{"formula": "near-interface nitrogen vacancy in the hBN/monolayer WSe2 heterostructure", "case": "1.9 Å into the h-BN from interface 1, total charge +1, reaction: the N vacancy + H2 → 2 H on its cations", "xc": "HSE06+D3(BJ) + transition-state theory with a kT/h prefactor", "remark": "one path at one site in one model; an end point may not be fully relaxed; may include a change elsewhere in the stack; not checked against measurements", "log10(k_forward [s⁻¹]), ZPE included, at 125 °C": 10.6, "log10(k_forward [s⁻¹]), ZPE included, at 400 °C": 11.8, "log10 of the backward rate constant in s⁻¹, including ZPE correction, at 125 °C": -11.6, "log10 of the backward rate constant in s⁻¹, including ZPE correction, at 400 °C": -1.3}